DFT results

At the scalar-relativistic PBE0 level, the isolated neutral Zn–Se diatomic system (energies in the center-of-mass system, collision at zero impact parameter, lowest state found) (remark: not checked against measurements) shows a minimum approach distance at an energy of 1 eV of 1.762 Å, a minimum approach distance at an energy of 3 eV of 1.660 Å, a minimum approach distance at an energy of 10 eV of 1.477 Å, a minimum approach distance at an energy of 30 eV of 1.258 Å, a minimum approach distance at an energy of 100 eV of 1.005 Å and a minimum approach distance at an energy of 300 eV of 0.798 Å.

According to r2SCAN with HSE06 band edges, a Cr_i center in hawleyite (CdS) (remark: a lower state may be missing; less sure for a partly filled d or f shell; a charge may not be stable; an unsure finite-size correction) has a (3+/2+) triple donor level above the valence band of 0.25 eV and a (3+/2+) triple donor level below the conduction band of 1.86 eV.

At the r2SCAN with HSE06 band edges level, Na on Sc's site in ScAl7N8 (space group Cm) (an ordered alloy, in the growth that favours it most, with chemical potentials relative to the elements of 0 eV for Na and -3.33 eV for Sc) (remark: the host itself is unstable; the chemical potentials are unsure; not checked against measurements) shows a formation energy at the VBM for charge state -2 of 8.04 eV and a defect formation energy at mid-gap of 2.69 eV.

At the LAK + a wind-force scattering model level, the jump of one matrix hafnium atom into an adjacent vacant hafnium site in HfSi2 (space group Cmcm) (d = 3.64 Å, Δ(x, y, z) = (0, 0, -1) in fractional coordinates) (remark: the same calculation in r2SCAN missed its lab check; another atom leaves its site on the way; its sign is often wrong in transition metals) shows an electromigration wind-force coefficient K, Z*_wind × ρ, with j parallel to the jump vector (negative = force in the direction of electron flow) of -46 μΩ·cm.

According to detailed balance with unit sticking on optB88-vdW//rev-vdW-DF2, Si-terminated IrSi(011) slab (axes b < a < c) carrying adsorbed I2 (remark: the same calculation in rev-vdW-DF2 missed its lab check on binding energies; some starts fell apart, so it may be short-lived) has a log10 of the thermal desorption rate constant k_des in s⁻¹ at 200 °C of 4.4, a log10 of the thermal desorption rate constant k_des in s⁻¹ at 300 °C of 6.2 and a log10 of the thermal desorption rate constant k_des in s⁻¹ at 400 °C of 7.5.

According to transition-state theory on HSE06-D3(BJ)//r2SCAN+rVV10, RuO4 adsorbed on a full inhibitor layer of trimethoxy(propyl)silane (bound by Si(nPr)(OMe)3 + H* → SiC5H13O2* + CH4O; 2.8 per nm²) on amorphous SiO2 film surface with an areal OH density of 4.1/nm² (supercell area of 1.45 nm²) (remark: not checked against measurements; one patch of a glass that a learned potential made; the slab has a lower form; with estimated vibrations) has an Arrhenius desorption activation energy of the intact molecule at 250 °C of 0.27 eV, a log10[k_des,mol (s⁻¹)] at 150 °C of 12.2 and a log10[k_des,mol (s⁻¹)] at 250 °C of 12.8.

At the r2SCAN-D4//ωB97X-D3(BJ) level, the gas-phase dissociation GeCl(OMe) → GeCl + OCH3 (remark: not checked against measurements) shows a bond strength (BDE, 0 K) of 3.77 eV.

According to r²SCAN, a Si dangling bond (backed by three Si) near the interface of Al2O3 on Si(001) (0.9 Å into the Si from interface 1, the upper (001) face of Si against Al2O3, total charge 0, reaction: Si-H + H2O → Si-OH + H2) (remark: one path at one site in one model; not checked against measurements) has an IS energy vs. isolated neutral passivated site + H2O(g) of 0.09 eV and an EFS relative to isolated neutral passivated site + H2O(g) of -0.22 eV.

At the r2SCAN ΔSCF on HSE06 geometries level, an O atom (bonded to 2 Si at 1.63 Å with an angle of 130°; 0.1 Å into the amorphous HfO2 from the interface) in a stack of HfO2 on SiO2 (both amorphous) (remark: atoms' shifts narrowly missed their lab check; one small model of the interface) shows an O 1s core-level shift with respect to the mean binding energy in the a-HfO2 interior of 1.49 eV.

At the ωB97M-V//r2SCAN+rVV10 level, the ligand transfer O* + SO2Cl2 → O-SO2Cl* + Cl*, which hands Cl to a top Al atom (originally bonded to 3 O) on clean surface of amorphous Al2O3 (cell area 1.11 nm²) (remark: not checked against measurements; one patch of a glass that a learned potential made) shows an adsorption energy E_ads prior to reaction, with negative values for exothermic adsorption of -0.96 eV, a reaction energy relative to the separated reactants of -2.86 eV and a reaction energy relative to the separated reactants, at the most favorable site found of -2.93 eV.

According to r²SCAN, a Ga atom (bonded to 4 O; 2.78 Å from the defect) at an O vacancy holding one H (charge +1; as H on metal; the missing O was bonded to 1 In and 3 Ga; nearest metals Ga at 1.6 Å, Ga at 2.3 Å, In at 2.4 Å, Ga at 2.5 Å and Ga at 3.1 Å) in amorphous In-Ga-Zn-O (In:Ga:Zn = 1:3:2) (remark: not checked against measurements; a learned potential made the glass; without the cell's charged background, about 0.2 eV higher per unit of positive charge; with the core hole its sign may differ) has a Ga 1s binding energy shift in the initial-state approximation, relative to the Ga mean in the pristine film of 0.42 eV and an initial-state contribution to the Ga 1s binding energy shift, referenced to the same atom with no defect present of 0.10 eV.

At the r2SCAN+rVV10 level, the La-on-Hf substitutional defect at a head-to-tail 90° domain wall parallel to (011) in polar o-phase (Pca21) HfO2 (twinned by (a,c,b) so that b and c swap, net defect charge -1, site (0.5, 0.5, 0) of the nonpolar prototype cell, 74 Å² of domain wall for each defect, wall propagation with oxygens staying within their cation tetrahedra) (remark: not checked against measurements) shows a pristine-wall migration barrier for the same area of wall of 0.069 eV.

At the PBE0-D3(BJ)/SMD//B3LYP-D4 level, HF-mediated In–O bond scission in [In(OH)3–OSi(OH)3]⁻ (In silicate cluster model) in water (3 extra explicit H2O, [etchant] = 1 M, incoming ligand coordinates to the metal first) (remark: this method missed its lab check; the change with temperature is unreliable; the metal has fewer neighbors than in many solids, so may react far more easily than its film; the metal may hold too few waters; ωB97M-V's barriers on metals are below measured ones; forms with a further bridge, which can be much lower, were left out) shows a common logarithm of the transition-state theory (TST) rate per bond per second in 1 molar etchant at 80 °C of 8.3.

According to harmonic transition-state theory on RPBE//rev-vdW-DF2, the surface reaction CH2CHCHC_ads → CHCHCHC_ads + H_ads on IrAl(110), Al/Ir termination has a log₁₀ of the forward rate constant kf (s⁻¹) at 200 °C of 7.3, a log₁₀ of the forward rate constant kf (s⁻¹) at 300 °C of 8.4, a log₁₀ of the forward rate constant kf (s⁻¹) at 400 °C of 9.2 and a 300 °C reverse rate constant per site at unit coverages, log10(k/s⁻¹) of 5.8.

At the DD-PBE0 level, fluorine substituting for oxygen in amorphous indium gallium zinc oxide (In:Ga:Zn = 1:1:4) (EF at the CBM, chemical potentials referenced to ½F2 and ½O2) (remark: a learned potential made the glass; not checked against measurements; some of its traps are shallow in r2SCAN, and may ionise in a larger cell) shows a standard deviation of the formation energy over sites, charge state -1 of 0.44 eV.

According to DLPNO-CCSD(T)/CBS//B3LYP-D4 plus ωB97M-V/SMD solvation, aqueous-phase Si–C scission by HF in the SiF3-CH2SiH3 cluster model of SiC or SiCO (3 additional explicit H₂O, etchant at 1 mol L⁻¹, associative reaction path) (remark: this method missed its lab check) has a reactant-complex free energy at 25 °C, referenced to the free reactants of 33.2 kJ mol⁻¹, a G(TS1) − G(separated reactants) for Si–F bond formation with H transfer at 25 °C of 48.0 kJ mol⁻¹, a Gibbs free energy change for forming the intermediate adduct from the separated reactants at 25 °C of 23.2 kJ mol⁻¹, a Gibbs energy of the second transition state relative to the separated reactants (Si-O forms, Si-C breaks and 2 H transfers, 25 °C) of 152.5 kJ/mol and a relative Gibbs energy of the post-reaction complex (25 °C, separated reactants as zero) of -58.3 kJ mol⁻¹.

At the scalar-relativistic Hartree-Fock level, an isolated pair of neutral In and Ba atoms (lowest electronic state found, relative to the separate atoms) (remark: not checked against measurements) shows an interaction potential at an internuclear distance of 1.4 Å of 67.45 eV, an interaction potential at an internuclear distance of 1.5 Å of 48.30 eV, an interaction potential at an internuclear distance of 1.6 Å of 34.91 eV, an interaction potential at an internuclear distance of 1.8 Å of 18.62 eV, an interaction potential at an internuclear distance of 2 Å of 9.980 eV and an interaction potential at an internuclear distance of 2.2 Å of 5.280 eV.

According to r2SCAN+rVV10, the reaction MoCl4* → MoCl3* + Cl* (further dissociation; following MoCl5 → MoCl4* + Cl*; the grafted Mo is bonded to three Cu of the surface) on adsorbate-free Cu(111) (surface supercell of 0.88 nm²) has a ΔZPE of reaction of -0.01 eV.

According to r²SCAN, a Zn atom (bonded to 5 O; to 6 O without the defect; 2.47 Å from the defect) at an O vacancy (charge +2; the missing O was bonded to 1 In, 1 Ga and 2 Zn; nearest metals Ga at 2.4 Å, In at 2.5 Å, Zn at 2.5 Å, Zn at 2.8 Å and Ga at 3.2 Å) in InGaZnO4 (amorphous, low density, 5.53 g/cm³) (remark: not checked against measurements; a learned potential made the glass; without the cell's charged background, about 0.2 eV higher per unit of positive charge; with the core hole its sign may differ) has a Zn 1s binding energy shift in the initial-state approximation, relative to the Zn mean in the pristine film of -0.15 eV and an initial-state contribution to the Zn 1s binding energy shift, referenced to the same atom with no defect present of 0.57 eV.

According to r2SCAN + T-matrix and Boltzmann transport, a F_P center in GaP (defect charge +2, F in a relaxed off-site position, scattering by free carriers excluded, 1e20 defects per cm³) (remark: this method missed its lab check on dopants that give free carriers; the defect's scattering is probably a little low) has a LTC at room temperature with a 20 nm boundary MFP of 5.60 W/(m K), a LTC at room temperature with a 100 nm boundary MFP of 10.1 W/(m K) and a LTC at room temperature with a 1000 nm boundary MFP of 16.2 W/(m K).

At the rev-vdW-DF2 level, the reaction IrCl* → Ir* + Cl* on Ir(111) (remark: this method missed its lab check) shows a reaction barrier measured from the adsorbed reactant of 1.10 eV.

According to ωB97M(2)//PBE0-D3(BJ), the gas-phase reaction NbCl5(NH3) → NbCl5 + NH3 (remark: not checked against measurements) has a DH_298 (bond dissociation enthalpy) of 108.9 kJ mol⁻¹.

According to ωB97M-V//r2SCAN+rVV10, H2 adsorbed on a full inhibitor layer of acetylacetone (enol) (bound by Hacac + OH* → C5H7O2* + H2O; 2.0 per nm²) on amorphous TiO2 film surface with an areal OH density of 4.1/nm² (supercell area of 1.46 nm²) (remark: r2SCAN+rVV10 missed its lab check on layers' densities and losses; one patch of a glass that a learned potential made) has a molecular adsorption energy, E(surface + molecule) − E(surface) − E(molecule) of -0.16 eV.

According to transition-state theory on rev-vdW-DF2//r2SCAN+rVV10, the reaction [C3H7O]* + Mo(CO)6 → [C3H7O]Mo(CO)5* + CO at a full inhibitor layer of isopropanol (bound by iPrOH → C3H7O* + ½ H2; 4.0 per nm²) on bare tungsten(110) (in-plane cell area 1.48 nm², pressure of the gas 10 Pa) (remark: not checked against measurements; from a constrained structure, not a true saddle; the top may be a constrained point on the way into the layer; with estimated vibrations) has a log10 of net reaction events per site per second at 150 °C, disregarding competing reactions of -22.3, a log10 of net reaction events per site per second at 250 °C, disregarding competing reactions of -18.5 and a log10 of net reaction events per site per second at 350 °C, disregarding competing reactions of -15.8.